Computed values

When germanium substituting for gallium in GaAs (charge state +1) is calculated with DFT-r2SCAN, the d(Ge–As) for the 4 closest As atoms is 2.46 Å and the k_stretch(Ge–As) for the 4 nearest As atoms is 6.2 eV/Å².